Computed values

| Formula | Symmetry | Functional | Result |
|---|---|---|---|
| La2Rh2Sb | Immm | DFT (r2SCAN) | number of 5d electrons per lanthanum atom in filled states 2.1; band center ε_5d − EF of occupied La states -2.41 eV; number of 4f electrons per lanthanum atom in filled states 0.2; band center ε_4f − EF of occupied La states -1.64 eV; number of 4d electrons per rhodium atom in filled states 8.4; band center ε_4d − EF of occupied Rh states -2.12 eV |
| CdPtUO6 | P-31c | DFT (r2SCAN) | number of 5f electrons per uranium atom in filled states 2.5; normalized first moment of the occupied U 5f projected density of states about the VBM -2.49 eV; number of 2p electrons per oxygen atom in filled states 4.7; normalized first moment of the occupied O 2p projected density of states about the VBM -3.29 eV |